First-principles data

According to GGA-PBEsol, MoSiC2 (P3m1) (+3% biaxial strain in the (10-10) plane) (remark: without LO-TO splitting) has a top zone-centre optical mode of 759 1/cm.